Computed values

Crystal & Case & Theory & Remark & Result \\
\hline
bare wurtzite ZnO(10-10) surface & C atom (in CH3; bonded to 3 H, and to Zn of the surface) of the adsorbed product of the step GaMe3 → GaMe2* + Me*, coverage 0.75 × 10¹⁴ cm⁻² & HSE06 ΔSCF on r2SCAN+rVV10 geometries & its lab check passed, but had no case like this; the product may have lower forms & E$_{B}$(C 1s) (adsorbate-free surface E$_{vac}$ = 0, calibrated to one experimental line) 287.67 eV \\
bare, unpassivated (1-102) surface of the α polymorph of Al$_{2}$O$_{3}$ & C atom (in C5H7O2; bonded to 3 H and C; one of 2 alike) of reacted acetylacetone (enol) (split into C5H7O2 (on Al) and H (on O)), coverage 0.82 × 10¹⁴ cm⁻² & HSE06 ΔSCF on r2SCAN+rVV10 geometries & other products may be lower & E$_{B}$(C 1s) (adsorbate-free surface E$_{vac}$ = 0, calibrated to one experimental line) 290.45 eV \\
hydroxylated (-111) facet of m-HfO$_{2}$ bearing 2.3 terminal and 2.3 bridging OH groups plus 2.3 adsorbed H$_{2}$O per nm² & C atom (bonded to 2 C and N) of intact adsorbed aniline, coverage 0.76 × 10¹⁴ cm⁻² & r2SCAN ΔSCF on r2SCAN+rVV10 geometries & its lab check passed, but had no case like this & E$_{B}$(C 1s) (adsorbate-free surface E$_{vac}$ = 0, calibrated to one experimental line) 291.02 eV \\
Si$_{0.5}$Ge$_{0.5}$(100)-(2×1) slab whose dimer atoms each carry one H & C atom (in C6H18N3Ti; bonded to 3 H and N; one of 6 alike) of the adsorbed product of the step Si-H* + Ti(NMe2)4 → Si-Ti(NMe2)3* + HNMe2, coverage 0.82 × 10¹⁴ cm⁻² & PBEsol ΔSCF on r2SCAN+rVV10 geometries & its lab check passed, but had no case like this; one random arrangement of the alloy; the product may have lower forms & E$_{B}$(C 1s) (adsorbate-free surface E$_{vac}$ = 0, calibrated to one experimental line) 290.21 eV \\
β-Si$_{3}$N$_{4}$(0001) slab terminated by 6.0 NH$_{2}$ and 6.0 NH per square nanometer of surface & C atom (in a molecule with no bond to the surface; bonded to H and 2 C; one of 5 alike) of intact adsorbed SiPh(OMe)3, coverage 0.67 × 10¹⁴ cm⁻² & PBEsol ΔSCF on r2SCAN+rVV10 geometries & its lab check passed, but had no case like this; less sure, as electrons probably drifted into a level that the hole pulls down & E$_{B}$(C 1s) (adsorbate-free surface E$_{vac}$ = 0, calibrated to one experimental line) 289.44 eV \\
fluorinated anatase TiO$_{2}$ (101) with 5.2 terminal F per nm² plus 5.2 bridging F per nm² & C atom (bonded to 3 H and C) of intact adsorbed acetic acid, coverage 0.86 × 10¹⁴ cm⁻² & PBEsol ΔSCF on r2SCAN+rVV10 geometries & its lab check passed, but had no case like this & E$_{B}$(C 1s) (adsorbate-free surface E$_{vac}$ = 0, calibrated to one experimental line) 291.59 eV \\
α-cristobalite SiO2(101) with 4.9 single silanols per nm² & C atom (in CH3F4W; bonded to 3 H and W) of the adsorbed product of the step O-WF5* + AlMe3 → O-WMeF4* + AlMe2F (earlier: WF6 binds at O-H and loses F as HF), coverage 0.61 per nm² & PBEsol ΔSCF on r2SCAN+rVV10 geometries & its lab check passed, but had no case like this; the product may have lower forms & E$_{B}$(C 1s) (adsorbate-free surface E$_{vac}$ = 0, calibrated to one experimental line) 289.83 eV \\
pristine Cu(100) & C atom (bonded to 3 H and C) of intact adsorbed EtSH, coverage 0.99 × 10¹⁴ cm⁻² & r2SCAN ΔSCF on r2SCAN+rVV10 geometries & its lab check passed, but had no case like this; the hole is probably overscreened in this small cell & BE(C 1s) relative to the Fermi edge with single-line experimental calibration 285.60 eV \\